- Br$_2$CY$_2$ (No. 166), atomically thin sheet, 1 layer thick: HSE06+D3 computed band gap E$_g$ 1.65 eV
- WMn2Al (Fm-3m), (110) surface, 4.1 Å film: LDA mean density of states in a window of roughly ±0.2 eV centred on E$_F$ 1.039 states/eV per atom, DOS spin polarization near E$_F$ -18.10 %, maximum local spin moment 1.661 μ_B
- AgCu2PS4 (Pmn21): HSE06 computed widest gap in the density of states around E$_F$ 2.428 eV, computed E$_{LUMO}$ − E$_{HOMO}$ 2.428 eV
- AgZnPO4 (I-4), Sn substituting for P, 1 in 5: PBEsol computed widest gap in the density of states around E$_F$ 1.362 eV, computed E$_{LUMO}$ − E$_{HOMO}$ 0.000 eV
- Hf$_2$Nb$_2$Zn (No. 139), (101) slab, thickness t = 9.8 Å: MS-B86bl (remark: doubtful: it includes the strain energy of another functional's geometry) surface energy per unit area 2.28 J/m^2
- Nb3Ru (Fm-3m), Ti substituting for Nb (next to 8 Nb), 1 in 24: HSE06 mean density of states in a window of roughly ±0.4 eV centred on E$_F$ 0.548 states/eV per atom
- Pd$_5$Zn$_6$ (No. 12): r2SCAN mean density of states in a window of roughly ±0.4 eV centred on E$_F$ 0.294 states/eV per atom
- CuTaV (No. 65): PBEsol cell volume per atom 14.0 A^3/atom
- C15 Cr$_2$Ti, Ca$_\text{Cr}$, sublattice concentration 1/16: r²SCAN+rVV10 substitution energy 5.35 eV
- Ag$_3$Ga$_3$Mg (No. 148): r²SCAN+D3(BJ) heat of formation -0.01 eV/atom
- hcp barium, (10$\bar{1}$0) slab, thickness t = 11.3 Å: MACE-MPA-0 (machine-learned potential) surface energy per unit area 0.26 J/m^2
- AlAuZr (No. 216): r²SCAN+D3(BJ)-ATM cell volume per atom 20.6 A^3/atom